- V8N in P42/mnm: PET-OMat-S (machine-learned potential) modulus of rigidity (Hill average) 56.26 GPa, Young's modulus (Voigt–Reuss–Hill average) 153.7 GPa, C11 261.0 GPa, C12 170.1 GPa, C13 139.4 GPa, C33 306.6 GPa
- Ba2ZnSbBi in Cmc21: SG4 (remark: doubtful: it includes the strain energy of another functional's geometry) heat of formation -0.8 eV per atom
- orthorhombic CrHfCN in Fdd2, no. 43: GGA-PBEsol (remark: doubtful: it relaxed to a cell whose proportions differ from the given one's by over 8%) density of states N(E) averaged over approximately E_F ± 0.4 eV 0.474 states/eV per atom, spin polarization near E_F 44.77 %, maximum local spin moment 2.030 Bohr magnetons, energy relative to the ordered I-4m2 structure -4.180 meV/atom
- rhombohedral TaWS2Se2 in R3m, no. 160: r2SCAN+D3(BJ) atomic volume 20 Å3/atom
- tetragonal UIr2Si2 in I4/mmm, no. 139: r²SCAN heat of formation -1.0 eV per atom
- tetragonal Ba3Al2O6 in I4/mmm, no. 139: BLYP (remark: doubtful: it includes the strain energy of another functional's geometry) heat of formation -2.8 eV per atom [expt.: Ba3Al2O6 (Pa-3): formation enthalpy = -3508.3 kJ/mol (298 K)]
- monoclinic Y4In2O in P2_1/m, no. 11: GGA-PBEsol heat of formation -1.2 eV per atom
- monoclinic Cu2HgSnS2Se2 in C2, no. 5: PET-OMAD-S (machine-learned potential) heat of formation -0.3 eV per atom
- rhombohedral In2Al2P3Sb in R3m, no. 160, -3% biaxial strain in the (11-20) plane, other dimensions held: HSE calculated E_g 0.0 eV
- γ-MnS, at 3 GPa: r²SCAN (remark: not the ground state) magnetization M 2.5 μB per atom
- monoclinic ZrTiSSe3 in Pm, no. 6: r2SCAN+rVV10 volumetric mass density 4.864 g/cc, average distance from each atom to its closest neighbor 2.530 angstrom, cell length a 6.059 angstrom, unit-cell parameter b 3.642 angstrom, unit-cell parameter c 6.312 angstrom, conventional unit cell angle β 90.16 °
- hexagonal Pd5Mg in P-62m, no. 189: GGA-PBEsol density of states N(E) averaged over approximately E_F ± 0.2 eV 1.238 states/eV per atom, modulus of rigidity (Hill average) 53.59 GPa, Young's modulus (Voigt–Reuss–Hill average) 145.2 GPa, C11 243.1 GPa, C12 137.4 GPa, C13 119.2 GPa
- Sr3TiFe2O9 in P4/mmm, +1.6% uniaxial strain along [110], other dimensions held: PBEsol+DMFT calculated E_g 0.0 eV
- tetragonal Ba4Mg4AlGa3 in I4mm, no. 107, +1.5% uniaxial strain along [110]: PET-OMat-S (machine-learned potential) strain energy 0.902 meV/atom, stress along the uniaxial loading direction (positive for tension) 0.620 GPa
- C10H12N2O8S2 in P-1: LDA (remark: doubtful: it includes the strain energy of another functional's geometry) heat of formation -0.6 eV per atom
- tetragonal Fe2AgSe2 in I4/mmm, no. 139: GGA-PBEsol density of states N(E) averaged over approximately E_F ± 0.2 eV 0.689 states/eV per atom, spin polarization near E_F -17.93 %, maximum local spin moment 1.892 Bohr magnetons, MCA energy (positive for easy-axis anisotropy) 0.123 meV/atom, volumetric magnetocrystalline anisotropy K_mc (positive for easy axis, negative for easy plane) 1.193 MJ/m³, atomic orbital magnetic moment (most magnetic element) 0.053 Bohr magnetons